1. SrAgFeF₆ in P3̄1c: r2SCAN net magnetic moment μ 0.56 μ_B/atom
2. bct tin in I4/mmm: r2SCAN density of electronic states g(E) within roughly 0.2 eV on either side of the Fermi level 0.521 states/eV per atom, Fermi-surface average of v_F 15.66 10⁵ m/s, G_H 12.07 GPa, Young's modulus (Voigt–Reuss–Hill average) 33.55 GPa, C11 60.04 GPa, C12 39.85 GPa; vs experimental value: Sn (I41/amd): shear modulus 19 GPa (single crystal); Sn (body-centred tetragonal, I41/amd): Young's modulus 55 GPa
3. sulfur (S) in C2/c, biaxially strained by +1.5% in the (100) plane: GLLB-SC calculated lowest direct band-gap energy E_dir 3.707 eV
4. barium manganese tungstate (Ba₂MnWO₆) in C2/m, using the Sr₂MnWO₆ cell parameters: PBEsol net magnetic moment μ 0.41 μ_B/atom
5. AgAlSiTe₄ in I4̄, +0.8% [001] uniaxial strain: LDA (remark: doubtful) reciprocal of the direction-averaged inverse hole effective mass 0.286 m₀
6. GaAl5As4Sb2 in P3m1, +3.6% shear strain between [0001] and [1-100]: HSEsol calculated lowest direct band-gap energy E_dir 0.528 eV
7. Mo3PtS7Te in Pm, +1.2% uniaxial strain along [100]: GFN1-xTB (tight binding) (remark: doubtful: it relaxed to a cell whose proportions differ from the given one's by over 8%) strain energy E_s 0.860 meV per atom, uniaxial stress (tension positive) 1.173 GPa
8. stannite-type copper zinc germanium selenide, biaxially strained by +1.5% in the (110) plane: r2SCAN out-of-plane strain ε_⊥ for the (110) orientation -1.090 %